Simulation summary

Crystal; Space group; Case; Method; Remark; Result
BiCu4Au8; C2/m; -; r2SCAN; -; "a-axis lattice constant 10.51 Å; b 9.101 Å; c lattice constant 5.267 Å"
Cr2WTa; P4/mmm; neutral tantalum vacancy defect, 32-site supercell, all Δμ = 0 relative to the elemental phases; r2SCAN; -; E_f 5.19 eV
Ca6GaAl; I4/mmm; (100) surface, 7.9 Å film; vdW-DF-cx; doubtful; mean density of states in a window of roughly ±0.2 eV centred on E_F 0.952 states/eV per atom
Sc3Hf2ZrN6; C2/m; (010) surface, 9.5 Å film; HSEsol; doubtful: it includes the strain energy of another functional's geometry; surface energy γ 3.41 J/m²
Co7Mn3(101) slab; P4/mmm; 7.2 Å thick film; PBEsol; "not the ground state; doubtful"; "mean nearest-neighbour (NN) spacing 2.376 Å; height difference between the highest and lowest nuclei in the film 6.628 Å; minimum interatomic distance 2.321 Å"
Sc6Se5S(010) slab; C2/m; 5.7 Å thick film; r²SCAN+D3(BJ); -; calculated bandgap 0.00 eV
Ga4In2As5Sb; Pm; silicon-for-gallium substitution (site 1 of 4), 1/8 substitution; r²SCAN+rVV10; doubtful: it includes the strain energy of another functional's geometry; substitutional energy 1.43 eV
Ga8Pt5NiSr2; Imma; large pair separation; r2SCAN; -; "mean density of states in a window of roughly ±0.4 eV centred on E_F 0.406 states/eV per atom; energy change ΔE on forming the pair from isolated defects -0.033 eV"
Cu3Ti4O12; Im-3; neutral copper vacancy defect, periodic cell with 38 atoms; HISS; -; mean density of states in a window of roughly ±0.4 eV centred on E_F 0.383 states/eV per atom
Sc2SrO4; Cmcm; lutetium-for-scandium substitution, 1/12 substitution; PBEsol; -; substitutional energy 0.24 eV
La4NP2Sb; Cmcm; -; MACE-MPA-0 (machine-learned potential); -; enthalpy of formation -1.44 eV atom⁻¹
Nb3CN2(10-10) slab; P-62m; 8.9 Å thick film; N12; -; mean density of states in a window of roughly ±0.2 eV centred on E_F 0.560 states/eV per atom
Au2Ca4Ge; R-3m; -; MGGAC; -; mean density of states in a window of roughly ±0.2 eV centred on E_F 0.261 states/eV per atom
NiPdF6(11-20) slab; R-3; 7.4 Å thick film; PBEsol; -; surface energy γ 0.76 J/m²
FrICl2; R-3m; (11-20) surface, 9.5 Å film; r2SCAN; -; surface energy γ 0.10 J/m²
Co2FeGe2; Pmma; -; optB86b-vdW; -; net magnetization 0.48 μB/atom
MnCa2I6; R-3; sheet, 1-layer; BEEF-vdW; -; EA 4.24 eV
rock salt GaN; -; molybdenum-for-gallium substitution, 1/27 substitution; PBEsol+SOC; doubtful: the moment doesn't fit the electron count, so bands are partly filled on this k-mesh; "net μ_spin per cell 2.554 μB; maximum local spin moment 1.941 μB; largest single-atom μ_orb (magnitude) 0.155 μB"
ZnTa2Ti2(100) slab; Fmmm; 6.9 Å thick film; LDA; doubtful: it includes the strain energy of another functional's geometry; surface energy γ 2.60 J/m²
HfMnIrRh; F-43m; (110) surface, 6.6 Å film; LDA; -; "mean density of states in a window of roughly ±0.2 eV centred on E_F 0.725 states/eV per atom; maximum local spin moment 3.869 μB"
Ga2Hf5C3; P-1; neutral interstitial hafnium, 30-site supercell, all Δμ = 0 relative to the elemental phases; PET-OMAD-S (machine-learned potential); -; E_f 1.50 eV
TaNa2CsS4(100) slab; I-42m; 10.8 Å thick film; PET-MAD-S 1.6+D3(BJ) (machine-learned potential); -; surface energy γ 0.36 J/m²
NdCsS2(11-20) slab; R-3m; 4.2 Å thick film; r²SCAN+SOC; -; net magnetization 0.75 μB/atom
Pd2Ni2AgIn5; P3m1; neutral In vacancy (site 5 of 5), 30-atom cell, from the pure elements; MACE-MPA-0 (machine-learned potential); -; E_f 1.94 eV
Mg4Au2Zn; R-3m; neutral Au-on-Mg antisite (11-fold site), 28-atom cell; r2SCAN; -; mean density of states in a window of roughly ±0.4 eV centred on E_F 0.296 states/eV per atom
BeLiN(001) slab; P2_1/c; 9.4 Å thick film; HSE06; -; EA 3.06 eV
chalcopyrite AlAgSe2; -; lithium-for-silver substitution, 1/8 substitution; SG4; -; substitutional energy -1.92 eV
SnPd4Y2(10-11) slab; R-3m; 7.7 Å thick film; r2SCAN; -; mean density of states in a window of roughly ±0.2 eV centred on E_F 0.539 states/eV per atom
GaAlBN3; Cc; neutral Al-on-B antisite, 36-atom cell; HSE06; -; "average displacement of first-nearest-neighbor atoms away from the defect site 0.196 Å; maximum change in position of a host atom 0.219 Å"
CuAsF5; C2/c; -; rVV10; "not the ground state; doubtful"; effective mass of electrons 4.26 m_0
Pt3Co2Fe; Cm; -; PBEsol; -; "mean density of states in a window of roughly ±0.4 eV centred on E_F 1.080 states/eV per atom; spin polarization near E_F -48.17 %; maximum local spin moment 2.809 μB"
B3NPAs; Cm; -; optB88-vdW; -; mean density of states in a window of roughly ±0.2 eV centred on E_F 0.080 states/eV per atom